First-principles data

We ran HSE06 on Ti substituting for Nb in NbAu2 (P6/mmm) (1 in 9) and found that its density of electronic states g(E) within roughly 0.4 eV on either side of the Fermi level is 0.266 states/eV per atom.

When D019 MoCo3 (P63/mmc) is calculated with PBEsol+SOC, the density of electronic states g(E) within roughly 0.4 eV on either side of the Fermi level is 0.966 states/eV per atom, the max. atomic spin moment ms is 0.366 μ_B and the largest single-atom μ_orb (magnitude) is 0.013 μ_B.

We ran r2SCAN on a vanadium atom occupying a W lattice site in W3Ru (Pm-3n) (1 in 24) and found that its density of electronic states g(E) within roughly 0.4 eV on either side of the Fermi level is 0.906 states/eV per atom.

We ran r2SCAN on a neutral H interstitial in NiAg8 (I4/mmm) (27-atom cell) and found that its density of electronic states g(E) within roughly 0.4 eV on either side of the Fermi level is 0.309 states/eV per atom.

When a 2D form of UO2Br (Cmcm) (2 layers) is calculated with LDA+U+SOC (remark: doubtful), the E_vac − E_VBM is 7.45 eV.

When lanthanum niobate (LaNbO4) (P2/c) is calculated with HSE06, the closest atom–atom distance is 1.843 Å.

We ran PBEsol on a (110)-oriented surface of Hf3TaMn4 (P4/mmm) (8.7 Å film) and found that its calculated Eg is 0.00 eV.

We ran r2SCAN on a neutral Bi vacancy in Zr10Ga3Bi3 (P-62m) (32-atom cell) and found that its mean radial displacement of the defect's first coordination shell (positive outward) is -0.084 Å and its maximum host-atom displacement Δr_max is 0.222 Å.